DFT results

## hexagonal La2O3 (P-3m1), (0001) surface, 6.2 Å film
PBE results
average distance from each atom to its closest neighbor: 2.433 angstrom
distance between the top and bottom atomic planes of the slab: 4.290 angstrom
minimum distance between any two atoms: 2.356 angstrom

## Cu3Zn (R-3m), (11-20) surface, 7.6 Å film
LDA results
average distance from each atom to its closest neighbor: 2.425 angstrom
distance between the top and bottom atomic planes of the slab: 6.497 angstrom
minimum distance between any two atoms: 2.394 angstrom

## PtPd (I41/amd), (110) surface, 5.6 Å film
PBE results
average distance from each atom to its closest neighbor: 2.689 angstrom
distance between the top and bottom atomic planes of the slab: 4.148 angstrom
minimum distance between any two atoms: 2.673 angstrom

## Sn₂Ge₂TeSe₃, atomically thin sheet
PBEsol results
average distance from each atom to its closest neighbor: 2.638 angstrom
height difference Δz between the highest and lowest atoms: 2.885 angstrom
a-axis lattice constant: 8.235 angstrom
b-axis length: 8.822 angstrom
avg. distance from Se to its 3 NNs: 2.693 angstrom
avg. distance from Te to its 3 NNs: 2.888 angstrom

## (001)-oriented Th2S3-type Ti₂O₃ surface, 4.1 Å slab
PBE results
average distance from each atom to its closest neighbor: 1.895 angstrom
distance between the top and bottom atomic planes of the slab: 3.120 angstrom
minimum distance between any two atoms: 1.792 angstrom

## Au2O3 (Fdd2), (010) surface, 9.6 Å film
r2SCAN results
average distance from each atom to its closest neighbor: 1.976 angstrom
distance between the top and bottom atomic planes of the slab: 8.436 angstrom
minimum distance between any two atoms: 1.948 angstrom

## (010)-oriented intermetallic TiW surface (#65), 11.3 Å slab
PBEsol results
average distance from each atom to its closest neighbor: 2.677 angstrom
distance between the top and bottom atomic planes of the slab: 9.084 angstrom
minimum distance between any two atoms: 2.620 angstrom

## LiNbO3 (C2/c), (001) surface, 19.6 Å film
r2SCAN results
average distance from each atom to its closest neighbor: 1.895 angstrom
distance between the top and bottom atomic planes of the slab: 20.94 angstrom
minimum distance between any two atoms: 1.745 angstrom

## tantalum carbide (Ta₄C₅) (#87), (001) facet, 4.4 Å slab
PBE results
average distance from each atom to its closest neighbor: 2.059 angstrom
distance between the top and bottom atomic planes of the slab: 2.850 angstrom
minimum distance between any two atoms: 2.038 angstrom

## PtPdSi2 (Pmc21), (010) surface, 6.1 Å film
PBE results
average distance from each atom to its closest neighbor: 2.390 angstrom
distance between the top and bottom atomic planes of the slab: 4.755 angstrom
minimum distance between any two atoms: 2.359 angstrom

## zirconium molybdenum iridium silicide (ZrMoIr₂Si₂) (#26), (010) facet, 14.5 Å slab
PBEsol results
average distance from each atom to its closest neighbor: 2.465 angstrom
distance between the top and bottom atomic planes of the slab: 13.16 angstrom
minimum distance between any two atoms: 2.329 angstrom

## galena (PbS) (Fm-3m), (001) surface, 11.9 Å film
r2SCAN results
average distance from each atom to its closest neighbor: 2.705 angstrom
distance between the top and bottom atomic planes of the slab: 8.976 angstrom
minimum distance between any two atoms: 2.701 angstrom

## (010)-oriented Pt₃S₂Se₄ surface (#12), 22.2 Å slab
PBEsol results
average distance from each atom to its closest neighbor: 2.419 angstrom
distance between the top and bottom atomic planes of the slab: 20.48 angstrom
minimum distance between any two atoms: 2.313 angstrom

## (112̄0)-oriented Ti₂CO surface (#166), 4.5 Å slab
PBEsol results
average distance from each atom to its closest neighbor: 2.067 angstrom
distance between the top and bottom atomic planes of the slab: 3.109 angstrom
minimum distance between any two atoms: 2.024 angstrom

## (112̄0)-oriented Tl₂CO surface (#156), 5.8 Å slab
PBE results
average distance from each atom to its closest neighbor: 2.254 angstrom
distance between the top and bottom atomic planes of the slab: 4.415 angstrom
minimum distance between any two atoms: 2.221 angstrom

## (112̄0)-oriented Al₃NPAs surface (#156), 5.5 Å slab
r2SCAN results
average distance from each atom to its closest neighbor: 2.101 angstrom
distance between the top and bottom atomic planes of the slab: 4.542 angstrom
minimum distance between any two atoms: 1.808 angstrom